Simulation summary

Crystal & Symmetry & Functional & Remark & θ$_{D}$ from the mean sound velocity [K] \\
\hline
ordered LaAlSe$_{1.5}$S$_{0.5}$ & #6 & GGA-PBEsol & - & 317.6 \\
ordered CuTe$_{0.5}$S$_{0.5}$ & #36 & r²SCAN & - & 185.3 \\
intermetallic Zr$_{2}$TiCu & #123 & GGA-PBEsol & - & 334.2 \\
SrZnC$_{2}$O$_{6}$ & #148 & HSE06 & - & 426.5 \\
calcium lutetium tungsten oxide (Ca$_{2}$LuWO$_{6}$) & #12 & GGA-PBEsol & - & 452.6 \\
Ca2LaLu & P4mm & GGA-PBEsol & - & 178.2 \\
tantalum niobium silicide (TaNb$_{2}$Si$_{2}$) & #127 & HSE06 & - & 501.3 \\
ordered Na$_{0.5}$Li$_{0.5}$NbS$_{2}$ & #164 & optB88-vdW & - & 469.9 \\
Ca$_{2}$GaSbO$_{6}$ & #12 & GGA-PBEsol & - & 546.2 \\
Pt$_{2}$NaKRb$_{2}$C$_{4}$ & Cm & PET-OMAD-S (machine-learned potential) & - & 224.3 \\
Rb4HICl2 & Cmmm & MACE-MPA-0 (machine-learned potential) & - & 155.4 \\
barium silver aluminum silicide (BaAgAl$_{2}$Si) & #44 & GGA-PBEsol & - & 351.9 \\
YNbO4 & Cmc21 & GGA-PBEsol & - & 499.5 \\
ordered Ta$_{2.5}$Nb$_{0.5}$CN$_{2}$ & #38 & GGA-PBEsol & - & 540.5 \\
Cs2KNa3F6 & C2 & GGA-PBEsol & - & 243.3 \\
SrSiAs$_{2}$ & #122 & GGA-PBEsol & - & 243.5 \\
intermetallic Ta$_{5}$Mo & #12 & GGA-PBEsol & - & 271.9 \\
Ti5Cr & P-1 & GGA-PBEsol & - & 381.6 \\
PbSi4GeC4 & Cm & GGA-PBEsol & - & 544.7 \\
Sn$_{3}$Ge$_{3}$S$_{2}$Se$_{2}$Te$_{2}$ & #8 & MACE-MPA-0 (machine-learned potential) & - & 153.3 \\
calcium silver oxide (CaAgO$_{2}$) & #12 & MACE-MPA-0 (machine-learned potential) & doubtful & 308.1 \\
intermetallic CaLaPdZn & #216 & GGA-PBEsol & - & 220.8 \\
intermetallic Ir$_{2}$CdAl & #123 & HSE06 & - & 354.9 \\
magnesium cadmium zinc telluride (MgCdZn$_{4}$Te$_{6}$) & #156 & GGA-PBEsol & - & 198.5 \\